Computed values

With HSEsol, we obtain for CaIrNi [C2/m] a density of states within about 0.4 eV of the Fermi energy of 0.467 states/eV per atom.

Calculations on substitutional Ni on the Cd site in rock-salt CdSe (1 in every 16 substituted) with DFT-PBEsol yield a density of states within about 0.4 eV of the Fermi energy of 0.300 states/eV per atom.

Calculations on a neutral Sn vacancy in Ti2ZnSn [P4/mmm] (32-atom cell) with DFT-PBEsol yield a density of states within about 0.4 eV of the Fermi energy of 0.920 states/eV per atom.

Calculations on a neutral Sr vacancy (site 1 of 2) in Sr3Fe2SnO9 [P-3] (45-atom cell) with DFT-r2SCAN yield a density of states within about 0.4 eV of the Fermi energy of 0.200 states/eV per atom, a degree of spin polarisation around EF of 31.30 %, a net μ_spin per cell of 22.02 Bohr magnetons and a maximum spin magnetic moment on a single atom of 3.140 Bohr magnetons.

Calculations on substitutional Zr on the Mo site (site 1 of 2) in MoN [P31c] (1 in every 16 substituted) with DFT-r2SCAN yield a density of states within about 0.4 eV of the Fermi energy of 0.414 states/eV per atom.

With DFT-PBEsol, we obtain for a neutral Mo vacancy in Mo2CoNi [P4/mmm] (32-atom cell) a density of states within about 0.4 eV of the Fermi energy of 0.924 states/eV per atom, a net μ_spin per cell of 0.000 Bohr magnetons and a maximum spin magnetic moment on a single atom of 0.000 Bohr magnetons.

Calculations on TaRu3Al2 [P4/mmm] with optB88-vdW yield a density of states within about 0.4 eV of the Fermi energy of 0.407 states/eV per atom.

Calculations on Ti3Co2Ru2Al [C2/m] with DFT-r2SCAN yield a density of states within about 0.4 eV of the Fermi energy of 0.362 states/eV per atom, a degree of spin polarisation around EF of 64.62 %, a maximum spin magnetic moment on a single atom of 1.085 Bohr magnetons and a mixing enthalpy with respect to I4/mmm Ti3Ru4Al and I4/mmm Ti3Co4Al of 21.36 meV per atom.